crystal	space group	theory	volume [Å3/atom]
RbScGeCl6	P312	HSE	32.1
ZrVW2N2	Amm2	HSE	12.5
L12 AuPd3	Pm-3m	r2SCAN+rVV10	15.3
SrGaTaSe5	C2/c	SevenNet-l3i5 (machine-learned potential)	27.5